- monoclinic K3MgCdBiO6 (C2, no. 5), using the K3MgCoBiO6 cell parameters: hybrid DFT (HSE06) min. optical phonon freq. at Γ (imag. as negative) 98.96 cm-1